We ran HSE06 on r2SCAN geometries on InAs (F-43m) with B on 6.25% of the In sites (1.1×10²¹ cm⁻³) (periodic array of neutral dopants, at the undoped r2SCAN+rVV10 lattice, no spin-orbit coupling) (remark: not checked against measurements) and found that its root-mean-square matrix element for electron scattering by dopants, multiplied by the cell volume, at wavevector transfer 1.03 Å⁻¹ and 1.19 eV from the band edge is 53 eV Å³. We ran r2SCAN+rVV10 on Na adatom on free-standing 1L 1H-MoS2 with a MoS6 nanopore (one Mo and all six S bonded to it absent) (adsorbed state, relaxed) (remark: this method missed its lab check) and found that its distance from the sheet's mid-plane is 1.69 Å. When CH2CH(CH2)O* dissociation to CH2CH(CH)O* + H* at the (321) surface of molybdenum is calculated with rev-vdW-DF2 (remark: this method missed its lab check), the barrier height from the adsorbed reactant to the transition state is 0.84 eV. When H loss from adsorbed Mo(NH)Br2 to give MoNBr2* and H* on β-Mo2N(001) with Mo/N termination is calculated with r2SCAN+rVV10//rev-vdW-DF2 (remark: this method puts whole depositions too far uphill), the reaction energy at infinite separation of the adsorbed species is -0.03 eV. We ran r2SCAN+rVV10 on initially clean m-HfO2(001) with 17.1 HF/nm² adsorbed (rearranged structure) (in-plane supercell area: 1.05 nm2) (remark: a rebuilt layer, which a real surface needn't reach) and found that its average Bader charge of added F bonded to 2 Hf, at least one of which lies more than 0.6 Å above it is -0.77 e and its mean bonded F–Hf interatomic distance for introduced fluorine (coordinated by 2 Hf, at least one exceeding its height by more than 0.6 Å) is 2.147 Å. We ran optB88-vdW//r2SCAN+rVV10 on the reaction MoCl5 → MoCl4* + Cl* at a full inhibitor layer of butanal (bound by butanal → C4H7O* + ½ H2; 5.6 per nm²), less one molecule per cell, on TiN (100), bare (1.78 nm² periodic slab model) (remark: not checked against measurements; a product has no bond to the surface, and might desorb; its electronic state is in doubt) and found that its final-state energy with products adsorbed, relative to reactants at infinite separation is -2.08 eV. We ran DFT (r2SCAN) on a Mn interstitial in Si (minimum-energy configuration at every charge state) and found that its Ω_rel at q = 0 is 2.1 Å^3, its slope of the defect formation energy versus biaxial strain in the (001) plane (tensile positive) for charge state 0 is -16 meV/%, its dE_f/dε for uniaxial stress ∥ [110] (ε > 0 in tension, q = 0, min. over orientations) is -14 meV/% and its strain sensitivity of the defect formation energy under [110] uniaxial tensile stress, signed maximum over orientations (q = 0) is 0 meV/%. When the model's 10 Si atoms bonded to two O and two Si in the Si in a stack of SiO2/Si(001) interface at a compressive biaxial strain of 1.5% is calculated with PBEsol on HSE06 geometries (remark: atoms' shifts narrowly missed their lab check; one small model of the interface; the frozen core made Si's shifts 12% too large in test molecules), the site-averaged Si 2p XPS binding energy shift from the mean peak position inside the Si (initial-state approximation) is 0.97 eV, the lowest initial-state Si 2p BE shift with respect to the average line position in the Si interior is 0.54 eV and the highest initial-state Si 2p XPS chemical shift from the mean peak position inside the silicon is 1.21 eV. We ran r2SCAN-D4//ωB97X-D3(BJ) on the gas-phase dissociation GeCl3(NEt2) → GeCl2(NEt2) + Cl (remark: not checked against measurements) and found that its bond dissociation energy at 0 K is 3.61 eV. When Ti replacing Al at the (112)[1-10] STGB in θ-CuAl2 (areal solute density 1/0.83 nm⁻²) is calculated with DFT-PBEsol (remark: not checked against measurements; the fracture surfaces are metastable), the free-surface minus interface segregation energy per solute atom (Rice-Wang, negative = embrittling), with the most stable site on either fracture surface is 0.27 eV. We ran DFT (r2SCAN) on a Ga atom (bonded to 4 O; 3.22 Å from the defect) at an O vacancy holding one H (charge -1; as H on metal; the missing O was bonded to 2 In, 1 Ga and 1 Zn; nearest metals In at 2.1 Å, Ga at 2.1 Å, Zn at 2.2 Å, In at 2.3 Å and Zn at 3.3 Å) in InGaZnO4 (amorphous) (remark: not checked against measurements; a learned potential made the glass; it may ionize in a larger cell; metals trap two of the electrons, and in HSE06 such forms are almost never as stable as charge +1; without the cell's charged background, about 0.2 eV higher per unit of positive charge; with the core hole its sign may differ) and found that its initial-state Ga 1s core-level binding energy shift relative to the Ga average in the defect-free film is 0.07 eV and its defect-induced initial-state shift in the Ga 1s binding energy of the same atom is 0.00 eV. When the reaction [C5H7O2]* + Hf(NMe2)4 → NMe2* + [C5H7O2]Hf(NMe2)3 (Hf(NMe2)4 = tetrakis(dimethylamido)hafnium) at a full inhibitor layer of acetylacetone (enol) (bound by Hacac + NH2* → C5H7O2* + NH3; 3.4 per nm²) on amorphous Si3N4 with surface densities of 4.3 NH2 and 4.3 NH per nm² (1.16 nm² periodic slab model) is calculated with r2SCAN+rVV10 (remark: not checked against measurements; from a constrained structure, not a true saddle; its edge-sharing tetrahedra may be unusually reactive; one patch of a glass that a learned potential made; other bonds change too; the slab has a lower form), the transition-state energy relative to the separated reactants is 4.51 eV and the E_a from the adsorbed state is 5.55 eV. We ran transition-state theory with Eckart tunneling on r2SCAN-D4//ωB97X-D3(BJ) on the gas-phase conversion of Si(OCH3)4 to CH3OSi(OCH3)(SiH3)OCH3 via silylation by SiH4 with release of CH3OH (remark: not checked against measurements) and found that its log10 of the high-pressure-limit rate constant (cm³ molecule⁻¹ s⁻¹) at 100 °C is -47.7, its log10 of the high-pressure-limit rate constant (cm³ molecule⁻¹ s⁻¹) at 200 °C is -40.3, its log10 of the high-pressure-limit rate constant (cm³ molecule⁻¹ s⁻¹) at 300 °C is -35.5 and its log10 of the high-pressure-limit rate constant (cm³ molecule⁻¹ s⁻¹) at 400 °C is -32.0. We ran LC-ωPBE-D3(BJ)/SMD//B3LYP-D4 on the aqueous cleavage of the Si-H bond of SiH(SiH3)2-H (a cluster model of silicon) by HF with H3O⁺ (3 further explicit waters, etchant at 1 mol/L, its parts already together, direct path with no adduct) (remark: this method missed its lab check) and found that its effective activation Gibbs energy at 25 °C (maximum rise above the lowest preceding minimum, reactants included) is 104.8 kJ/mol and its log₁₀(k_TST/s⁻¹) per bond (25 °C, [preassociated etchant] = 1 M) is -5.6. We ran ωB97M-V/SMD//B3LYP-D4 on the second intermediate in the aqueous cleavage of the Si-Si bond of SiHF2-SiH3 (a cluster model of silicon) by HF2⁻ (3 further explicit waters, etchant at 1 mol/L, associative path; at this point: adduct) and found that its Wiberg bond index of the Si–Si bond to the leaving group is 0.80, its IAO net charge q(Si) of the central atom is 1.42 e and its q_IAO(leaving Si) is 0.20 e. We ran HSE06-D3(BJ)//r2SCAN+rVV10 on a neutral Si atom on Ga's site in clean GaN(0001)-2×2 with Ga adatoms (1.05 nm² cell) (remark: r2SCAN+rVV10 missed its lab check; the polar slab has an unscreened field) and found that its segregation energy from the fifth atomic layer to an adatom's place (negative if favourable) is 0.41 eV, its segregation energy from the fifth atomic layer to the top atomic layer (a site that bears an adatom) (negative if favourable) is -0.09 eV, its segregation energy from the fifth atomic layer to the top atomic layer (a threefold site) (negative if favourable) is 0.06 eV and its relative energy of the impurity in the third vs. the fifth atomic layer (negative if the third is more stable) is -0.62 eV.